Calculated properties

According to PBE, cesium sodium sulfide (CsNaS) in P4/nmm has a calculated VBM–CBM gap of 2.43 eV.

At the HSE06@PBE level, a two-dimensional crystal of ordered In0.5Ga0.5S0.5Se0.5 (2L, parallel, top-layer Se over bottom-layer Ga) shows a calculated VBM–CBM gap of 1.92 eV.

At the PBE level, the Ni-Sn compound Ni7Sn4 in P-6m2 shows a calculated VBM–CBM gap of 0.00 eV.

According to HSE06@PBE, ordered Al0.5In0.5BN2 in P3m1 ((1,1) superlattice) has a calculated VBM–CBM gap of 2.07 eV.

At the PBE+SOC level, TiCdCSe in Pmm2 shows a calculated VBM–CBM gap of 0.00 eV.

At the LDA level, YBiO2Cl2 in P4mm (1 + 1 superlattice) shows a calculated VBM–CBM gap of 2.83 eV.

According to mBJ, ordered Mg0.25Cd0.25Zn0.5O in Pm ((1,1) superlattice) has a calculated VBM–CBM gap of 2.52 eV.

According to revPBE, the Mn-Co-Pt-Ni compound MnCoPt3Ni3 in Pmm2 ((1,1) superlattice) has a calculated VBM–CBM gap of 0.00 eV.

According to HSE06, ordered PbSnTe0.5S0.5Se in P4/mmm ((2,2) superlattice) has a calculated VBM–CBM gap of 0.00 eV.

According to PBEsol, cesium lanthanum zirconium oxide (CsLaZr2O6) in Amm2 has a calculated VBM–CBM gap of 2.99 eV.

At the WC level, the Mn-Co compound MnCo3 in Pm-3m (remark: doubtful) shows a calculated VBM–CBM gap of 0.00 eV.

According to LDA, a two-dimensional crystal of vanadium telluride (VTe2) (2L, θ = 180°, Te aligned over a deeper Te atom) has a calculated VBM–CBM gap of 0.00 eV.

According to LDA, SnTiSrBaO6 in P4mm ((1,1) superlattice) has a calculated VBM–CBM gap of 1.85 eV.

According to SCAN, the Ir-Pt compound IrPt in P-6m2 ((1,1) superlattice) has a calculated VBM–CBM gap of 0.00 eV.

According to HSE06@PBE, ordered ZnSe0.5S0.5 in P3m1 ((4,4) superlattice) has a calculated VBM–CBM gap of 2.48 eV.

At the PBEsol level, Ge2SnSiO8 in P1 (1 + 1 superlattice) shows a calculated VBM–CBM gap of 3.04 eV.